Simulation summary

When GaPS2TeSe (P1, #1) is calculated with PBEsol, the bulk modulus is 22 GPa. We ran HSE06 on NaLuAs2O7 (C2, #5) and found that its calculated smallest direct gap is 5.733 eV. We ran PET-MAD-S 1.6 (machine-learned potential) on V5Cu (Cmmm, #65) and found that its energy of formation is 0.0 eV/atom. When Nb6Mn4AgPd (I4/mmm, #139) is calculated with PBEsol, the energy of formation is -0.1 eV/atom.